cesium barium iodide (Cs₂BaI₄) [C2/m, No. 12], (001) surface, film 9.3 angstroms in thickness
functional: r2SCAN
electron affinity: 1.76 eV

potassium lanthanum sulfide(112̄0) surface [R3̄m, No. 166], film 6.4 angstroms in thickness
functional: HSE12s
ionization energy: 4.71 eV

Hf₄NbC₂N₃ [I4mm, No. 107]
functional: PBEsol
remark: without LO-TO splitting
highest-frequency Γ mode without LO–TO splitting: 652 cm-1

Na₂LaYTe₃S [Pm, No. 6]
functional: HSE06
remark: doubtful: it includes the strain energy of another functional's geometry
formation energy referenced to the P2/m phases of Na₂LaYS₄ and Na₂LaYTe₄: 35.78 meV per atom